DFT results

| compound | space group | functional | result |
|---|---|---|---|
| Be–O pair in the 10 nm Ga17In19N36 layer | - | VASP (HSE06 on PBE+U geometries) | level above the valence edge 0.1730 eV |
| ZrAlSb | P4/nmm | r2SCAN meta-GGA | formation energy -0.45 eV/atom |